With r²SCAN+rVV10, we obtain for tetragonal Sn2BeZnCs4Te8 (space group P42/nnm) a shear modulus G of 12 GPa and a Young's modulus (Y) of 30 GPa.